isolated I⁰–Xe⁰ atom pair, lowest of the calculated electronic states / scalar-relativistic r2SCAN / highest occupied molecular orbital energy at a separation of 2.4 Å: -4.37 eV / highest occupied molecular orbital energy at a separation of 2.6 Å: -5.29 eV / highest occupied molecular orbital energy at a separation of 2.8 Å: -6.05 eV / highest occupied molecular orbital energy at a separation of 3 Å: -6.53 eV / highest occupied molecular orbital energy at a separation of 3.25 Å: -6.63 eV / highest occupied molecular orbital energy at a separation of 3.5 Å: -6.74 eV
isolated Ni⁰–Y⁰ atom pair, lowest of the calculated electronic states / scalar-relativistic r2SCAN / highest occupied molecular orbital energy at a separation of 0.6 Å: -3.24 eV / highest occupied molecular orbital energy at a separation of 0.7 Å: -2.89 eV / highest occupied molecular orbital energy at a separation of 0.8 Å: -2.78 eV / highest occupied molecular orbital energy at a separation of 0.9 Å: -2.82 eV / highest occupied molecular orbital energy at a separation of 1 Å: -2.90 eV / highest occupied molecular orbital energy at a separation of 1.1 Å: -2.97 eV
an isolated pair of neutral S and Ar atoms, lowest electronic state found / scalar-relativistic r2SCAN / highest occupied molecular orbital energy at a separation of 2.8 Å: -6.21 eV / highest occupied molecular orbital energy at a separation of 3 Å: -6.28 eV / highest occupied molecular orbital energy at a separation of 3.25 Å: -6.33 eV
an isolated pair of neutral V and Ga atoms, lowest electronic state found / scalar-relativistic r2SCAN / highest occupied molecular orbital energy at a separation of 2 Å: -3.56 eV / highest occupied molecular orbital energy at a separation of 2.2 Å: -3.46 eV
isolated Si⁰–Cu⁰ atom pair, lowest of the calculated electronic states / scalar-relativistic r2SCAN / highest occupied molecular orbital energy at a separation of 0.5 Å: -6.69 eV / highest occupied molecular orbital energy at a separation of 0.6 Å: -6.58 eV / highest occupied molecular orbital energy at a separation of 0.7 Å: -5.92 eV / highest occupied molecular orbital energy at a separation of 0.8 Å: -5.63 eV / highest occupied molecular orbital energy at a separation of 0.9 Å: -5.63 eV / highest occupied molecular orbital energy at a separation of 1 Å: -5.74 eV
isolated Ne⁰–Cs⁰ atom pair, lowest of the calculated electronic states / scalar-relativistic r2SCAN / highest occupied molecular orbital energy at a separation of 0.6 Å: -3.16 eV / highest occupied molecular orbital energy at a separation of 0.7 Å: -2.79 eV / highest occupied molecular orbital energy at a separation of 0.8 Å: -2.25 eV / highest occupied molecular orbital energy at a separation of 0.9 Å: -2.32 eV / highest occupied molecular orbital energy at a separation of 1 Å: -2.32 eV / highest occupied molecular orbital energy at a separation of 1.1 Å: -2.31 eV
isolated Mo⁰–Pd⁰ atom pair, lowest of the calculated electronic states / scalar-relativistic r2SCAN / highest occupied molecular orbital energy at a separation of 2.2 Å: -4.46 eV
isolated Mg⁰–Ge⁰ atom pair, lowest of the calculated electronic states / scalar-relativistic r2SCAN / highest occupied molecular orbital energy at a separation of 0.5 Å: -6.13 eV / highest occupied molecular orbital energy at a separation of 0.6 Å: -6.19 eV / highest occupied molecular orbital energy at a separation of 0.7 Å: -6.29 eV / highest occupied molecular orbital energy at a separation of 0.8 Å: -5.67 eV / highest occupied molecular orbital energy at a separation of 0.9 Å: -5.59 eV / highest occupied molecular orbital energy at a separation of 1 Å: -5.36 eV